optB86b-vdW gives FePtNi10 (C2/m) (remark: doubtful: it includes the strain energy of another functional's geometry) an enthalpy of mixing ΔH$_{mix}$ from the Cmmm end members FeNi$_5$ and PtNi$_5$ of 7.793 meV atom⁻¹.